First-principles data

formula, symmetry, system, theory, remark, result
yttrium scandium antimonide YScSb, "P4/nmm, No. 129", -, HSE06, -, density of states within about 0.4 eV of the Fermi energy 0.620 states/eV per atom
lead phosphide Pb3P4, "P-43m, No. 215", -, HSE06, -, computed direct band gap 0.543 eV
MgHfPd2, Fm-3m, +1% biaxial strain in the (111) plane, HSE06, without LO-TO splitting, ω_max(Γ) 266 cm^-1
copper tantalum oxide CuTaO3, "R-3c, No. 167", -, PBEsol, -, me* 0.57 m_e
Zr-Nb-Al compound ZrNbAl4, "F-43m, No. 216", -, PBEsol, without LO-TO splitting, ω_max(Γ) 524 cm^-1
ReWSe2Te2, "P3m1, No. 156", -, rVV10, -, lowest ω_opt(Γ) (< 0 if imaginary) 21.02 cm^-1
Ag-Al compound AgAl3, "Pmmm, No. 47", -, PET-OMAD-S (machine-learned potential), -, compression modulus 89 GPa
Ta4Pt3, P6/mmm, -, vdW-DF-C09, -, average volume per atom 16.6 Å^3/atom